Simulation summary

Ca2CdPSb (Cmc2_1, orthorhombic), +1% uniaxial strain along [100]
functional: HSE06
calculated VBM–CBM gap: 1.43 eV

C12H8N2Te4 (P-1, triclinic)
functional: r2SCAN
calculated VBM–CBM gap: 0.00 eV

TlLi2BiCl6 (R-3, rhombohedral), at 2 GPa
functional: PBEsol
calculated VBM–CBM gap: 2.93 eV

ZrRu2N (P4/nmm), on the lattice of ZrNb2N
functional: r2SCAN
calculated VBM–CBM gap: 0.00 eV

Na2SeO4 (Cmcm), -1.5% uniaxial strain along [010]
functional: HSE06@PBE
calculated VBM–CBM gap: 5.53 eV

Pb4SnSe2Te3 (R3m, rhombohedral)
functional: HSE06
calculated VBM–CBM gap: 0.72 eV

gamma-PbGe4O9, +3.6% uniaxial strain along [100], other dimensions held
functional: HSEsol
calculated VBM–CBM gap: 5.15 eV

Au2GeSe3 (Cc)
functional: r2SCAN
calculated VBM–CBM gap: 0.95 eV